Simulation summary

Cu2HfS3 (C2/m, No. 12)
functional: DFT-r2SCAN
calculated minimum vertical band gap: 0.828 eV

MgZn2SSe2(100) slab (I-4m2, No. 119), 9.9 Å film
functional: DFT-HSE06
calculated minimum vertical band gap: 3.182 eV

CaMg5Se6 (C2/m), (010) surface, 11.7 Å film
functional: HISS+SOC
calculated minimum vertical band gap: 2.293 eV

GeTe (germanium telluride) (P2_12_12_1, No. 19)
functional: HSE03
calculated minimum vertical band gap: 1.038 eV